Task: estimate the DFT-PBEsol result for monoclinic Ti7IrSi8 [#6] (biaxial ε∥ = +1%, (001) plane).
Answer: cell volume per atom 14.5 Å³ per atom

Measurements on TiP (hexagonal, P63/mmc) find a formation enthalpy of -283 kJ/mol, or -1.47 eV/atom (298 K).
Task: estimate the DFT-PBEsol result for cubic titanium phosphide (TiP) [#225].
Answer: ΔHf -1.17 eV atom⁻¹

Task: estimate the optB88-vdW result for Ge4SSeTe2 [Pm].
Answer: bulk modulus K 34 GPa

Task: estimate the RPBE result for tetragonal LaNi2BiSi [#107].
Answer: density of states within about 0.2 eV of the Fermi energy 0.612 states/eV per atom